First-principles data

## YVSi (P4/nmm)
r2SCAN meta-GGA results
C11: 152 GPa
C12: 108 GPa
C13: 60.2 GPa
C33: 158 GPa
C44: 77.9 GPa
C66: 105 GPa

## Co3NiSi4 (R3)
r2SCAN meta-GGA results
C15: -1.1 GPa

## S4I2O15 (P1)
r2SCAN+rVV10 results
C45: 1.0 GPa
C46: -2.5 GPa
C56: -0.1 GPa

## Mn3AlTe6 (Pm)
r2SCAN+rVV10 results
C46: 1.9 GPa